Calculated properties

Compound, Space group, Case, Theory, Formation energy [eV/atom]
rhombohedral sodium bismuthate, "R3c, rhombohedral", -, r2SCANh, -1.19
orthorhombic La2Th, "Immm, orthorhombic", -, r2SCAN+rVV10, 0.05
W2TeSe3, R3m, -, r²SCAN, -0.47
BaRhCu, Imma, -, r2SCAN+rVV10, -0.13
tetragonal FeMnO4Y, "P4_122, tetragonal", -, r²SCAN, -2.47
tetragonal AsORhY, "P4/nmm, tetragonal", -, PBEsol, -2.00
hexagonal Ge4KNi4Sc16Te16, "P-6m2, hexagonal", -, r2SCAN+rVV10, -1.25
hexagonal Ge2Ni3Sn, "P6/mmm, hexagonal", -, r²SCAN, -0.19
monoclinic bismuth disulfide, "C2/m, monoclinic", -, vdW-DF-cx, -0.35
tetragonal Bi25Li2Mg24Na26Rh, "P4, tetragonal", -, r2SCAN+rVV10, -0.49
orthorhombic OsTe3Zr5, "Pnma, orthorhombic", -, r²SCAN, -0.72
tetragonal CsCuTe4W, "I-4, tetragonal", -, r2SCAN+rVV10, -0.36
tetragonal BaCaO4, "P4/mbm, tetragonal", -, r²SCAN, -2.04
orthorhombic Ba3O10RuSn2Sr, "Cmmm, orthorhombic", -, r²SCAN, -2.38
cubic FeV3, "Fm-3m, cubic", -, r²SCAN, -0.06
monoclinic BiLaO4, "C2/c, monoclinic", -, r²SCAN, -2.13
orthorhombic H2O6V2Zn, "Pnma, orthorhombic", -, r2SCAN+U, -1.96
rhombohedral IPt2Sb2Sr3, "R-3m, rhombohedral", -, r2SCAN+rVV10, -1.29
hexagonal BaNb3O6, "P6_322, hexagonal", -, r²SCAN, -2.86
tetragonal AuTiW2, "P4/nmm, tetragonal", spin polarisation off, r²SCAN, -0.19
rhombohedral Rb2Sr8Te9, "R-3m, rhombohedral", -, vdW-DF-cx, -1.61
triclinic Fe3Ni3Te6Tl2, "P1, triclinic", -, r²SCAN, -0.17
tetragonal Cd3Mg4S5Se2, "I-4m2, tetragonal", -, r²SCAN, -1.27
triclinic Ag24Br8S7Te, "P-1, triclinic", spin polarisation off, r2SCANh, -0.27
Sc2ReSi2, C2/m, -, r²SCAN, -0.73
LaYPd5Si2, P4/mmm, -, r²SCAN, -0.95
Ca2MgCrO6, P21/c, -, r2SCAN+U, -2.59
tetragonal As10Cs6Ni3Ta3Zn4, "P-4m2, tetragonal", -, r2SCAN+rVV10, -0.53
Li6O2Te, Pbam, -, HSE06, -1.59
Ba6SrPdSn8O24, Amm2, -, r2SCANh, -2.28
monoclinic AlBiO16Sn6, "C2/m, monoclinic", -, r²SCAN, -1.85
cubic BiCs3S3, "P2_13, cubic", -, r2SCAN+rVV10, -1.16